Computed values

compound; space group; case; functional; remark; result
HfPd₂Cu; I4/mmm; -; vdW-DF3-opt2; -; "electronic DOS in a window of about ±0.2 eV centered on the Fermi energy 0.371 states/eV per atom; mean carrier speed at the Fermi energy 5.440 10⁵ m/s"
SrGa2P2; P63/mmc; -; GW (G0W0@r2SCAN); -; calculated electronic band gap 0.76 eV
Pt5Li; P4/mmm; -; PET-OMat-S (machine-learned potential); without LO-TO splitting; highest phonon wavenumber at q = 0 (without LO–TO splitting) 398 cm⁻¹
Sn₂PbSi₅; P4̄2m; -; hybrid DFT (HSE06); -; calculated electronic band gap 0.51 eV
Mg2HgZnSe4; P3m1; -; DFT (PBEsol); -; "hole conductivity effective mass (directional harmonic mean) 0.226 mₑ; Hill shear modulus 16.35 GPa; Young's modulus (Voigt–Reuss–Hill average) 44.35 GPa; second-order elastic constant C11 73.82 GPa; second-order elastic constant C12 41.60 GPa"
ordered Ga₀.₆Al₀.₄P₀.₆Sb₀.₄; Imm2; (001) biaxial strain, ε = -1%; r2SCAN+D3(BJ); -; "strain energy 1.786 meV atom⁻¹; average in-plane stress (tensile positive) -1.256 GPa"
Fr₆H₂BrCl₃; Cm; (100) biaxial strain, ε = -3%; hybrid DFT (HSE06); -; atomic volume 42.4 A^3/atom
Zr₇In; Fm3̄m; -; DFT (PBEsol); -; lowest optical-branch frequency at the BZ center (negative for an imaginary mode) 42.94 cm⁻¹